DFT results

a tetragonal F7Nb3(001) slab [I4/mmm, no. 139] (slab: large) was studied in the study of adsorption in HSE06+D4 (starting from r2SCAN+rVV10's structures), where its E_ads of CO (HSE06+D4) equals -0.74 eV.
a tetragonal BeCdTe4Zn2(102) slab [I-42m, no. 121] (slab: large) was studied in the study of adsorption in HSE06+D4 (starting from r2SCAN+rVV10's structures), where its E_ads of CO (HSE06+D4) equals -0.83 eV.
Within the study of adsorption in HSE06+D4 (starting from r2SCAN+rVV10's structures), a rhombohedral Ga2HgSe2(0001) slab [R-3m, no. 166] is found to have an E_ads of CO (HSE06+D4) of -0.17 eV.
an orthorhombic As2NiRb2(010) slab [Cmcm, no. 63] (slab: large) was studied in the study of adsorption in HSE06+D4 (starting from r2SCAN's structures), where its E_ads of CO (HSE06+D4) equals -0.52 eV.
a tetragonal Pd2Se4Si(100) slab [I4/m, no. 87] (slab: large) was studied in the study of adsorption in HSE06+D4 (starting from r2SCAN's structures), where its E_ads of CO (HSE06+D4) equals -1.52 eV.
Within the study of adsorption in HSE06+D4 (starting from r2SCAN's structures), the (010) surface of Cu2Ga2GeSiS8 [C2] (slab: large) (remark: on one of two sides that nearly tie) is found to have an E_ads of CO (HSE06+D4) of -0.86 eV.
Within the study of adsorption in HSE06+D4 (starting from r2SCAN's structures), an orthorhombic NiO4S(011) slab [Cmcm, no. 63] (slab: large) is found to have an E_ads of CO (HSE06+D4) of -0.85 eV.
Within the study of adsorption in HSE06+D4 (starting from r2SCAN's structures), the (001) surface of Bi2ZrO5 [Pnma] is found to have an E_ads of CO (HSE06+D4) of -0.28 eV.
Within the study of adsorption in HSE06+D4 (starting from r2SCAN+rVV10's structures), the (102) surface of beta-Hg2MoO4 [P21/c] is found to have an E_ads of CO (HSE06+D4) of -0.20 eV.
The (110) surface of Ag2ScIn2TaS8 [P2221] (slab: large) was studied in the study of adsorption in HSE06+D4 (starting from r2SCAN+rVV10's structures), where its E_ads of CO (HSE06+D4) equals -0.65 eV.
Within the study of adsorption in HSE06+D4 (starting from r2SCAN+rVV10's structures), the (100) surface of NiPSe [Pbcn] (slab: large) is found to have an E_ads of CO (HSE06+D4) of -0.18 eV.
Within the study of adsorption in HSE06+D4 (starting from r2SCAN's structures), a tetragonal AsOSmZn(102) slab [P4/nmm, no. 129] is found to have an E_ads of CO (HSE06+D4) of -0.47 eV.